Task: estimate the r2SCAN result for ordered Ga0.5Al0.5Sb(100) surface [Pmn21] (slab thickness = 13.0 Å).
Answer: EA 3.9 eV

Q: What does PBEsol give for SrCrMn2F8(010) surface [Cmmm] (slab thickness = 11.1 Å) (remark: not the ground state)?
A: The total magnetic moment per atom is 1.2 μB per atom.

Q: What does PBEsol give for Sc3NiZn2(110) surface [P4/mmm] (slab thickness = 9.1 Å)?
A: The vacuum work function is 3.7 eV.

Task: estimate the HSE06 result for Cd2Zn3STe4(11-20) surface [R3m] (slab thickness = 4.3 Å).
Answer: specific surface energy 0.1 J/m²

Q: What does PBEsol give for RhPt2Zn(11-20) surface [R-3m] (slab thickness = 9.6 Å)?
A: The total magnetic moment per atom is 0.0 μB per atom.

Task: estimate the HSEsol result for MnNi5(010) surface [Cmmm] (slab thickness = 15.7 Å) (remark: doubtful: it includes the strain energy of another functional's geometry).
Answer: specific surface energy 2.3 J/m²

Task: estimate the HSE06 result for Cs2SnHgBr6 [R-3].
Answer: theoretical band gap Eg 0.8 eV

Task: estimate the HSE06 result for Cd_Ga in ScInGa2N4 [C2/m] (sublattice concentration 1/8).
Answer: theoretical largest gap near EF 2.370 eV and theoretical HOMO-LUMO gap 0.000 eV

Task: estimate the HSE12s result for a (10-10) slab of MgRh2 (≈13-Å-thick layer).
Answer: DOS near EF (about ±0.2 eV) 0.483 states/eV per atom

Task: estimate the HSE06 result for O_i^× in MgSnFeF6 [C2] (supercell size: 27 atoms).
Answer: theoretical HOMO-LUMO gap 0.066 eV, total spin moment per cell 14 Bohr magnetons and largest on-site spin moment 4.117 Bohr magnetons

Task: estimate the r2SCAN result for O3-sodium titanium disulfide(11-20) surface [R-3m] (slab thickness = 3.5 Å).
Answer: specific surface energy 0.5 J/m²

Q: What does r²SCAN-L give for Ca2Cu4SiGe [P-3m1]?
A: The theoretical band gap Eg is 0.0 eV.

Q: What does LDA give for N_S (6-fold site) in Nb3S4 [P63/m] (sublattice concentration 1/16)?
A: The DOS near EF (about ±0.4 eV) is 0.427 states/eV per atom.

Task: estimate the r2SCAN result for the (110) surface of RhAl4Ge [I41/amd] (4.2 Å film) (remark: doubtful).
Answer: DOS near EF (about ±0.2 eV) 0.358 states/eV per atom

Task: estimate the PBEsol result for LaPdGeP [P4/nmm].
Answer: single-crystal elastic constant C33 161.2 GPa, single-crystal elastic constant C44 30.87 GPa, Poisson's ratio νH in the Hill approximation 0.316, longitudinal sound velocity vl (polycrystalline) 4.465 km s⁻¹, vt (polycrystal) 2.318 km s⁻¹ and θD from the mean sound velocity 281.4 K

Task: estimate the r2SCAN result for the (11-20) surface of Ba3AlN3 [P63/m] (8.0 Å film).
Answer: vacuum work function 2.3 eV

Q: What does r2SCAN give for ordered ScTe0.5Se0.5 [R-3m]?
A: The formation energy per atom is -1.6 eV per atom.

Task: estimate the SG4 result for HgZnSTe [P-4m2].
Answer: single-crystal elastic constant C11 83.70 GPa, single-crystal elastic constant C12 32.93 GPa, single-crystal elastic constant C13 46.64 GPa, single-crystal elastic constant C33 69.22 GPa and single-crystal elastic constant C44 -2.56 GPa

Q: What does HSE06 give for a neutral Zr vacancy in Hf3ZrO8 [Pm] (48-atom cell, from the pure elements) (remark: doubtful: it includes the strain energy of another functional's geometry)?
A: The formation energy is 17.0 eV.

Task: estimate the r2SCAN result for FeCo5Ni2 [I4/mmm].
Answer: formation energy per atom 0.0 eV per atom

Task: estimate the PBEsol result for Sr4Ca3Zn2(010) surface [C2/m] (slab thickness = 8.5 Å).
Answer: vacuum work function 2.7 eV

Task: estimate the r2SCAN result for Zr2TiVS8 [P-3m1].
Answer: largest on-site spin moment 1.331 Bohr magnetons

Task: estimate the PBEsol result for Sr_i^× in Sr3RhN3 [P63/m] (relative to the pure elements, supercell of 28 atoms).
Answer: formation energy 1.4 eV

Q: What does LDA give for the (010) surface of Hf5Ga [Cmmm] (13.1 Å film) (remark: doubtful: it includes the strain energy of another functional's geometry)?
A: The specific surface energy is 2.2 J/m².